| compound | space group | functional | ΔH$_f$ [eV atom⁻¹] |
|---|---|---|---|
| tetragonal Rb$_2$BrI | P4/mmm | DFT (PBEsol) | -1.73 |
| orthorhombic Zn$_{10}$Mn$_2$Eu | Cmcm | PBE+U | -0.07 |